InGa₂S₄ [No. 1]; HSE06; theoretical band gap 2.98 eV
RuTeSe [No. 61]; r2SCAN; density 8.36 g/cm³; energy above competing phases 43 meV/atom; cohesive energy 4.12 eV/atom
Ir3O [P-3]; SCAN; density 16.81 g/cm³; states at Fermi level 0.66 per eV per atom
Mn₃H₁₃P₇O₁₇ [No. 1]; r2SCAN+U+rVV10; exfoliation energy 4.6 meV/Å²
CuZr₁₆CN₁₄ [No. 156], spin-unpolarized; r2SCAN; volume 12.5 Å³/atom
ErNi₂Al [No. 194]; r2SCAN; volume 15.9 Å³/atom
LaCo₅Si₃ [No. 63]; r2SCAN; energy of formation -0.46 eV/atom
Sc₅Hf₆N₁₂ [No. 164]; r2SCAN; bulk modulus 209 GPa
Al₈O₇Cl₈ [No. 25]; r2SCAN+rVV10; net moment 0.00 μB/atom
Cu₂Ti₅O₁₂ [No. 14]; r2SCAN+U+rVV10; volume 10.2 Å³/atom
Na₄TeO₅ [No. 2]; r2SCAN+rVV10; shear modulus 48 GPa; Young's modulus 118 GPa
In₁₇CmAs₆Se₃₆ [No. 1]; r2SCAN+rVV10 (remark: the magnetic order is undecided); largest atomic moment 6.71 μB; magnetisation 0.05 T; lead of parallel spins over the best other order 0.0 meV per magnetic atom
Sr6HfO8 [Fm-3m], (111) surface; r2SCAN (remark: on (111), C next to Sr, H to O); barrier to splitting gaseous CH4 in r2SCAN 0.16 eV; energy of CH4's fragments side by side in r2SCAN -0.38 eV
Mg₆MoTe₃₅O₇₈ [No. 1]; HSE06; theoretical band gap with spin-orbit coupling 2.37 eV
RuSbI [P213]; r2SCAN+rVV10; volume 22.7 Å³/atom
KBa₂As [No. 63]; r2SCAN+rVV10; energy of formation -0.69 eV/atom